Calculated properties

K on Pb's site in PbPtBr6 (C2/c) was studied in the study of a defect (r2SCAN+rVV10, against HSE06's band edges, with one trapped carrier's self-interaction removed), where its defect's formation energy in mid-gap, under the growth that favours it equals 0.75 eV.

Within the study of a defect (r2SCAN+rVV10, against HSE06's band edges), a P interstitial defect in ordered In0.75Ga0.25Sb (No. 215) is found to have a defect's formation energy in mid-gap, under the growth that favours it of 2.61 eV and an interstitial's formation energy in mid-gap, from its element of 1.99 eV.

Interstitial N in Ag2Ga2Se3S (C2) was studied in the study of a defect (r2SCAN, against HSE06's band edges), where its defect's formation energy in mid-gap, under the growth that favours it equals 3.43 eV and its interstitial's formation energy in mid-gap, from its element equals 2.40 eV.

Ge substituting for As in Cs3As5O9 (No. 157) was studied in the study of a defect (r2SCAN, against HSE06's band edges), where its defect's formation energy in mid-gap, under the growth that favours it equals 0.85 eV.

A Fe interstitial defect in BaSn3O4 (No. 190) was studied in the study of a defect (r2SCAN, against HSE06's band edges), where its defect's formation energy in mid-gap, under the growth that favours it equals 2.43 eV and its interstitial's formation energy in mid-gap, from its element equals 2.34 eV.

Tl substituting for Ga in ordered Ga0.75Al0.25P (No. 215) was studied in the study of a defect (r2SCAN, against HSE06's band edges), where its defect's formation energy in mid-gap, under the growth that favours it equals 0.65 eV.

Within the study of a defect (r2SCAN+rVV10, against HSE06's band edges), Cr substituting for Sn in ordered CdSnSb0.5As1.5 (No. 5) is found to have a defect's formation energy in mid-gap, under the growth that favours it of 1.47 eV and a defect's formation energy in mid-gap on its cheapest site, under the growth that favours it of 1.47 eV.

A N interstitial defect in Si2Se (No. 63) was studied in the study of a defect (r2SCAN+rVV10, against HSE06's band edges), where its defect's formation energy in mid-gap, under the growth that favours it equals 2.71 eV and its interstitial's formation energy in mid-gap, from its element equals 0.37 eV.

Ca on Sc's site in ScInSe2 (R-3m) was studied in the study of a defect (r2SCAN+rVV10, against HSE06's band edges), where its defect's formation energy in mid-gap, under the growth that favours it equals 0.01 eV.

Within the study of a defect (r2SCAN+rVV10, against HSE06's band edges), a Fe interstitial defect in rock salt PbSe is found to have a defect's formation energy in mid-gap, under the growth that favours it of 1.52 eV and an interstitial's formation energy in mid-gap, from its element of 1.52 eV.

A N interstitial defect in B-type Dy2O3 was studied in the study of a defect (r2SCAN, against HSE06's band edges), where its defect's formation energy in mid-gap, under the growth that favours it equals 4.69 eV and its interstitial's formation energy in mid-gap, from its element equals 3.66 eV.

A H interstitial defect in CdI2-type SiS2 was studied in the study of a defect (r2SCAN+rVV10, against HSE06's band edges), where its defect's formation energy in mid-gap, under the growth that favours it equals 0.97 eV.

Ni substituting for In in ordered In0.5Al0.5N (No. 33) was studied in the study of a defect (r2SCAN, against HSE06's band edges), where its defect's formation energy in mid-gap, under the growth that favours it equals 2.83 eV and its defect's formation energy in mid-gap on its cheapest site, under the growth that favours it equals 2.83 eV.

Rh substituting for Cu in Cu2ZnGeTeS3 (No. 8) was studied in the study of a defect (r2SCAN, against HSE06's band edges), where its defect's formation energy in mid-gap, under the growth that favours it equals 2.30 eV.

A C interstitial defect in Sr6Si2O (No. 14) was studied in the study of a defect (r2SCAN, against HSE06's band edges), where its defect's formation energy in mid-gap, under the growth that favours it equals 0.92 eV and its interstitial's formation energy in mid-gap, from its element equals 0.63 eV.

P substituting for S in ordered Sb2Se2.625S0.375 (No. 2) was studied in the study of a defect (r2SCAN+rVV10, against HSE06's band edges), where its defect's formation energy in mid-gap, under the growth that favours it equals 0.58 eV.